First-principles data

With r2SCAN, we obtain for Cd2Ru(CN)6 [P-31m] an average LO phonon energy of 33 meV.

With r2SCAN, we obtain for IrLa2LiO6 [P21/c, #14] a mean on-site force constant Φii of Li of 49 N/m, a mean on-site force constant Φii of La of 158 N/m, a mean on-site force constant Φii of Ir of 684 N/m and a mean on-site force constant Φii of O of 172 N/m.

With r2SCAN+U, we obtain for BaF4OV [Fdd2, #43] (at 300 K) a median phonon mean free path for heat conduction of 5.5 nm, a median group speed of heat-conducting phonon modes of 1.8 km s⁻¹ and a median relaxation time τ of the heat carriers of 3.0 ps.

Calculations on AlO3Si [P-31m, #162] with r2SCAN yield a vibrational free energy F_vib at T = 50 K of 97 meV atom⁻¹, a vibrational free energy F_vib at T = 100 K of 96 meV atom⁻¹, a vibrational free energy F_vib at T = 200 K of 93 meV atom⁻¹, a vibrational free energy F_vib at T = 298 K of 85 meV atom⁻¹, a vibrational free energy F_vib at T = 600 K of 30 meV atom⁻¹ and a vibrational free energy F_vib at T = 1000 K of -95 meV atom⁻¹.

Calculations on BaNpO4(OH)·H2O [P-1, #2] with r2SCAN yield an average vibrational frequency of the barium atoms of 97 cm^-1, an average vibrational frequency of the neptunium atoms of 164 cm^-1, an average vibrational frequency of the oxygen atoms of 373 cm^-1 and an average vibrational frequency of the hydrogen atoms of 1666 cm^-1.

Calculations on electrons in Ag2BO2F [Cmcm] with HSE06 + SOC yield a 600 K Seebeck coefficient when doped to 1e+18 carriers per cubic centimeter of -553 μV/K, a 600 K Seebeck coefficient when doped to 1e+19 carriers per cubic centimeter of -356 μV/K, a 600 K Seebeck coefficient when doped to 1e+20 carriers per cubic centimeter of -171 μV/K and a 600 K Seebeck coefficient when doped to 1e+21 carriers per cubic centimeter of -49 μV/K.

With r2SCAN + SOC, we obtain for electrons in AlLa3MgS7 [P63, #173] a 600 K Seebeck coefficient when doped to 1e+18 carriers per cubic centimeter of -625 μV/K, a 600 K Seebeck coefficient when doped to 1e+19 carriers per cubic centimeter of -427 μV/K, a 600 K Seebeck coefficient when doped to 1e+20 carriers per cubic centimeter of -232 μV/K and a 600 K Seebeck coefficient when doped to 1e+21 carriers per cubic centimeter of -59 μV/K.

Calculations on Ag2S4SnZn [I-4, #82] (at 300 K) with r2SCAN yield a 50% quantile of the κL-weighted phonon frequency distribution of 30 cm^-1 and a 90% quantile of the κL-weighted phonon frequency distribution of 97 cm^-1.

Calculations on MoSe4W [P-6m2, #187] with r2SCAN and r2SCAN+rVV10 yield a refractive index for light polarized perpendicular to the c axis of 3.897 and a n (E ∥ c) of 2.560.

Calculations on S [P3221] with r2SCAN+rVV10 and r2SCAN (remark: signs depend on the cell's orientation) yield a piezoelectric matrix element e11 (stress-charge form) of -0.01 C m⁻² and a piezoelectric matrix element e14 (stress-charge form) of 0.01 C m⁻².

Calculations on YZn5 [P6/mmm, #191] with r2SCAN yield a superconducting gap Δ of 0.033 meV, a London penetration depth λL of 43 nm, a coherence length of 3600 nm, a Sommerfeld constant γ including the electron-phonon factor (1 + λ) of 5.7 mJ/(K² mol of formula units), a density of states at the Fermi level for both spins of 0.29 per eV per atom and a Drude plasma energy of 5.4 eV.

Calculations on holes in H6Li2N3Rb [Cmcm, #63] with r2SCAN + SOC yield a 300 K Seebeck coefficient when doped to 1e+18 carriers per cubic centimeter of 655 μV/K, a 300 K Seebeck coefficient when doped to 1e+19 carriers per cubic centimeter of 457 μV/K, a 300 K Seebeck coefficient when doped to 1e+20 carriers per cubic centimeter of 262 μV/K and a 300 K Seebeck coefficient when doped to 1e+21 carriers per cubic centimeter of 86 μV/K.